Calculated properties

Within LDA, a (100)-oriented Rh4CoNi5 surface (C2/m) (thickness t = 12.8 Å) is found to have a net magnetization of 0.66 μ_B/atom.

Rhenium substituting for hafnium (Re_Hf) in rock salt HfN (substituted fraction x = 1/16) was studied in HSE06, where its substitutional energy equals 4.64 eV.

a (010)-oriented Ga2Al2NP3 surface (Cm) (thickness t = 9.1 Å) was studied in LDA (remark: doubtful: it includes the strain energy of another functional's geometry), where its surface energy equals 0.88 J/m².

Sc2ZrN3 (P-3m1) was studied in PBEsol, where its cell volume per atom equals 11.3 Å³ per atom.

Within LDA, a neutral Hg vacancy in MgCd2HgSe4 (Pmm2) (32-atom cell, from the pure elements) (remark: doubtful: it includes the strain energy of another functional's geometry) is found to have a ΔEf of 2.87 eV.

Within HSE06, a (110)-oriented HfIr5Al4 surface (P4/mmm) (thickness t = 8.4 Å) is found to have a theoretical Eg of 0.00 eV.

Within EAM (force field), CoNiCu2 (R-3m) is found to have a GH of 67.99 GPa, a VRH Young's modulus of 175.8 GPa, a second-order elastic constant C11 of 260.1 GPa, a second-order elastic constant C12 of 97.98 GPa, a second-order elastic constant C13 of 72.32 GPa and a second-order elastic constant C33 of 268.7 GPa.

Pb substituting for Mn in MnCo2Al (Fm-3m) (25% Pb) was studied in SOGGA, where its DOS within ~0.4 eV of EF equals 0.624 states/eV per atom, its spin polarization near EF equals 55.01 %, its net magnetic moment of the simulation cell (spin only) equals 13.04 μB and its maximum local spin moment equals 2.690 μB.